DFT results

Within ωB97M-V/SMD//B3LYP-D4, the wet-etch step in which HF and H3O⁺ in water jointly break the Ge-O bond of the GeO2 cluster model GeCl(OH)2-OGeH3 (3 further explicit waters, etchant at 1 mol/L, its parts already together, associative path) (remark: this method missed its lab check; the change with temperature is unreliable) is found to have an activation free energy at 80 °C (largest rise from the reactants or any earlier minimum) of 49.3 kJ/mol and a log₁₀(k_TST/s⁻¹) per bond (80 °C, [preassociated etchant] = 1 M) of 5.6.
the gas-phase dissociation Ti(SMe)4 → Ti(SMe)3 + SMe was studied in PBE0-D3(BJ)//ωB97X-D3(BJ) (remark: not checked against measurements), where its dissociation energy at 0 K equals 2.94 eV.